Calculated properties

TiSi2O6 (space group C222) (P = 4 GPa) was studied in PBEsol (remark: doubtful), where its effective mass of electrons equals 2.77 m_e.
Within PBE, NbTaLi2S6 (space group R3) is found to have an effective mass of electrons of 0.57 m_e.
Within PBEsol, rutile TiO2 (space group P42/mnm) (+2.4% biaxial strain in the (110) plane) (remark: doubtful) is found to have an effective mass of electrons of 0.87 m_e. In experiments on unstrained TiO2 (anatase, I41/amd), the electron mass is 1 m_e (single crystal).
Within rev-vdW-DF2, W2SeTe3 (space group P-6m2) (ordered P3m1 structure with 0% unlike-atom pairs) is found to have an effective mass of electrons of 0.45 m_e.
Nb2ScYO8 (space group P2) was studied in PBEsol, where its effective mass of electrons equals 2.10 m_e.
Within r²SCAN, Al2Ga2InSb5 (space group R3m) (remark: doubtful: the gap is so narrow that the bands may be inverted) is found to have an effective mass of electrons of 0.04 m_e.
Within vdW-DF-cx, SnGe2SiO8 (space group Cmm2) (+1% (001) biaxial strain) is found to have an effective mass of electrons of 0.22 m_e.
Hf2Al3C2N3 (space group Imm2) was studied in r²SCAN, where its effective mass of electrons equals 0.37 m_e.
Within revTPSS, ScBN2 (space group P3m1) is found to have an effective mass of electrons of 0.89 m_e.
AlGa3P3As (space group Cm) (+3% (010) biaxial strain) was studied in PBEsol (remark: doubtful), where its effective mass of electrons equals 0.20 m_e.
Al3P2As (space group C222_1) was studied in PBE (remark: doubtful), where its effective mass of electrons equals 0.32 m_e.
Within WC, a sheet of TlI (+2% biaxial strain in its plane) is found to have an effective mass of electrons of 0.30 m_e.
Within PBE, ZnCd2MgSe4 (space group I-4) is found to have an effective mass of electrons of 0.11 m_e.
AlGa3As4 (space group I-42m) (ε = +3% along [100], all other strain components zero) was studied in PBEsol, where its effective mass of electrons equals 0.03 m_e.
Al2PAs (space group P2_13) was studied in PBE, where its effective mass of electrons equals 0.10 m_e.
Within r²SCAN, Pb2ScVO6 (space group Amm2) (on the lattice of Pb2ScNbO6) is found to have an effective mass of electrons of 1.85 m_e.